Computed values

Cr13CoIr2 [P4/mmm] by r²SCAN (remark: doubtful) → bulk modulus B_0 145 GPa
Cd3ZnSe4 [R3m] by r²SCAN → bulk modulus B_0 54 GPa
La5CSe4 [I4, tetragonal] by SevenNet-0 (machine-learned potential) → bulk modulus B_0 65 GPa
ScCdGa [P-6m2] by MACE-MPA-0 (machine-learned potential) → bulk modulus B_0 71 GPa
Bi6O8Te [R-3, rhombohedral] by MACE-MPA-0 (machine-learned potential) → bulk modulus B_0 30 GPa
Ag8Al [C2/m] by EAM (force field) → bulk modulus B_0 100 GPa
NaKIn2O2 [Cm, monoclinic] by MACE-MPA-0 (machine-learned potential) → bulk modulus B_0 23 GPa
WRu8 [I4/mmm, tetragonal] by PBEsol → bulk modulus B_0 339 GPa
Cu2Al2SSe3 [P1, triclinic] by PET-OMat-S+D3(BJ) (machine-learned potential) → bulk modulus B_0 76 GPa
Fe2Ir2Pd3 [R3m, rhombohedral] by MACE-MPA-0 (machine-learned potential) → bulk modulus B_0 201 GPa
Fe9Al2In [P-3m1, trigonal] by PET-OMat-S (machine-learned potential) → bulk modulus B_0 135 GPa
TlSbF6 [R-3, rhombohedral] by SevenNet-l3i5 (machine-learned potential) → bulk modulus B_0 12 GPa
PdPtMnTe6 [P312, trigonal] by MACE-MPA-0 (machine-learned potential) → bulk modulus B_0 41 GPa
Co2ScO6 [P-31m, trigonal] by PET-OMat-S (machine-learned potential) → bulk modulus B_0 162 GPa
Mg4Sn4TeSSe6 [Cm] by MACE-MPA-0 (machine-learned potential) → bulk modulus B_0 35 GPa
TlZnSbBr6 [P312] by PBEsol → bulk modulus B_0 18 GPa